HSE06 on HSE06+D3(BJ) geometries predicts that a Mo atom (bonded to 5 S at 2.35 to 2.40 Å; 2.4 Å from the defect's centre; 3.0 Å into the monolayer MoS2 from the other interface) at an S vacancy (charge -1; spin moment 1 μB; 1.5 Å into the monolayer MoS2 from the interface) in a stack of amorphous HfO2 on monolayer MoS2 (remark: one small model of the interface) has an intrinsic-atomic-orbital (IAO) charge of Mo (ground state) of 0.35 e.